Computed values

Task: estimate the HSE06 result for Si-vacancy-assisted migration of Si-site Ge in 3C-silicon carbide (q=0, unpaired electrons: 2).
Answer: migration barrier (in all three dimensions) 5.29 eV and top of the highest hop in which the guest moves 4.93 eV

Task: estimate the r²SCAN result for the (100) surface of RuRhGa2 (Fm-3m, no. 225) (outermost layer half a layer of Ga, subsurface RuRh).
Answer: surface energy 2.3 J/m2

Task: estimate the r2SCAN+rVV10 with HSE06 band edges result for Fe on Mg's site in MgCd4Te5 (I-4m2) (in the growth that favours it most).
Answer: formation energy with Fermi level in mid gap 0.51 eV

Task: estimate the r²SCAN result for the (103) surface of ErFe2Si2 (I4/mmm) (ending in Fe over Si).
Answer: outer atoms move out from slab middle (Fe) -0.37 Å